Computed values

| compound | symmetry | case | functional | nearest-neighbor Si-P distance (charge state +2) [Å] | nearest-neighbor Si-P distance (charge state -2) [Å] |
|---|---|---|---|---|---|
| InAl3P4 | P-43m | silicon at an interstitial site, alloy with ordered site occupancies | HSE06 | 2.33 | 2.25 |